Relaxed structures from a DFT study of the aqueous cleavage of the Si-Si bond of SiF-Si across the dimer of a nine-atom cage cut from Si(100) and capped with H (a cluster model of silicon) by water; 3 further explicit waters

They can include metastable forms and fragments. Learned potentials proposed many of the starting structures.

The reactants' complex (1 F, 21 H, 4 O and 9 Si atoms, singlet), relaxed in B3LYP-D4 in a continuum of water:
35
pbc="F F F"
F -1.416 0.91 2.193
Si -1.512 0.284 0.663
Si -3.412 -1.074 0.383
Si -2.646 -2.432 -1.378
Si -2.27 -1.098 -3.279
Si -0.792 0.675 -2.82
Si -1.581 1.943 -1.001
Si 1.182 -0.185 -1.882
Si 0.366 -1.078 0.138
Si -0.598 -3.138 -0.466
O 1.006 2.094 3.195
O 2.81 0.04 3.56
O 4.008 0.678 1.17
O 2.259 2.767 0.854
H -3.665 -1.898 1.596
H -4.63 -0.284 0.065
H -3.581 -3.545 -1.701
H -1.696 -1.938 -4.366
H -3.569 -0.551 -3.76
H -0.572 1.497 -4.042
H -2.938 2.519 -1.188
H -0.619 3.04 -0.701
H 1.829 -1.231 -2.719
H 2.16 0.912 -1.652
H 1.36 -1.157 1.239
H 0.254 -3.893 -1.424
H -0.85 -3.996 0.725
H 1.602 1.334 3.406
H 1.718 2.575 1.662
H 0.145 1.692 2.992
H 3.313 0.203 2.723
H 3.385 1.409 0.928
H 3.872 -0.006 0.498
H 1.635 2.734 0.114
H 3.447 0.198 4.274

The products' complex (1 F, 21 H, 4 O and 9 Si atoms, singlet), relaxed in B3LYP-D4 in a continuum of water:
35
pbc="F F F"
F 1.545 -3.295 -1.379
Si 0.788 -1.857 -1.14
Si 1.808 -0.237 -2.498
Si 0.586 1.762 -2.356
Si -1.639 1.355 -2.986
Si -2.646 -0.143 -1.486
Si -1.51 -2.198 -1.522
Si -2.715 0.829 0.652
Si -0.683 1.718 1.434
Si 0.651 2.734 -0.217
O -0.227 -2.218 2.529
O 3.024 -0.12 1.835
O 1.651 -0.982 4.079
O 1.055 -1.389 0.407
H 1.814 -0.709 -3.91
H 3.217 -0.032 -2.059
H 1.19 2.741 -3.309
H -2.399 2.637 -2.988
H -1.677 0.797 -4.367
H -4.055 -0.388 -1.915
H -1.689 -2.83 -2.859
H -2.058 -3.119 -0.488
H -3.704 1.943 0.588
H -3.223 -0.163 1.641
H -1.012 2.765 2.444
H 2.06 2.782 0.268
H 0.185 4.141 -0.372
H 0.504 -1.732 1.178
H -1.076 -1.764 2.643
H 2.956 0.839 1.71
H 2.212 -0.638 3.341
H 0.386 -1.799 3.188
H 2.224 -1.586 4.574
H 0.091 0.664 2.129
H 2.365 -0.506 1.212

An intermediate (1 F, 21 H, 4 O and 9 Si atoms, singlet), relaxed in B3LYP-D4 in a continuum of water:
35
pbc="F F F"
F -1.137 -1.997 0.608
Si 0.041 -0.604 0.747
Si -1.186 0.572 -0.896
Si 0.13 0.229 -2.821
Si 2.059 1.567 -2.724
Si 3.168 1.216 -0.686
Si 1.602 1.306 1.062
Si 3.743 -1.05 -0.503
Si 1.614 -2.025 -0.347
Si 0.789 -2.01 -2.552
O -3.721 -1.789 1.197
O -2.852 -0.124 2.927
O -3.21 2.303 2.106
O -0.382 -0.64 2.431
H -1.342 2.028 -0.601
H -2.557 0.045 -1.164
H -0.606 0.481 -4.095
H 2.949 1.253 -3.879
H 1.677 3.004 -2.849
H 4.342 2.133 -0.579
H 0.981 2.669 1.122
H 2.413 1.216 2.326
H 4.536 -1.589 -1.644
H 4.548 -1.262 0.736
H 1.646 -3.415 0.197
H -0.397 -2.904 -2.683
H 1.786 -2.441 -3.574
H -3.325 -0.748 2.256
H -4.205 -1.381 0.462
H -2.996 0.837 2.614
H -1.854 -0.327 2.799
H -2.612 2.517 1.37
H -3.009 2.963 2.79
H -2.808 -1.951 0.852
H 0.174 -0.082 2.995

An intermediate (1 F, 21 H, 4 O and 9 Si atoms, singlet), relaxed in B3LYP-D4 in a continuum of water:
35
pbc="F F F"
F 2.024 0.912 2.453
Si 0.733 0.477 1.527
Si 0.838 1.768 -0.441
Si -1.108 1.45 -1.715
Si -2.886 2.164 -0.358
Si -3.159 0.645 1.411
Si -1.248 0.745 2.78
Si -3.448 -1.511 0.519
Si -1.421 -2.214 -0.446
Si -1.391 -0.804 -2.332
O 1.07 -1.126 1.23
O 2.815 -1.186 -2.47
O 4.616 0.322 1.056
O 3.304 -1.633 0.017
H 2.073 1.407 -1.192
H 0.95 3.198 -0.034
H -1.012 2.352 -2.904
H -2.637 3.545 0.147
H -4.146 2.206 -1.155
H -4.312 1.085 2.255
H -1.159 2.081 3.436
H -1.281 -0.292 3.85
H -3.838 -2.385 1.671
H -4.68 -1.437 -0.334
H -1.865 -3.504 -1.105
H -2.56 -0.817 -3.272
H -0.211 -1.115 -3.207
H 3.124 -1.446 -0.977
H 0.319 -1.637 0.748
H 2.934 -0.241 -2.659
H 1.878 -1.357 -2.664
H 5.39 0.063 1.582
H 3.98 0.683 1.699
H 2.415 -1.515 0.497
H 3.9 -0.885 0.387
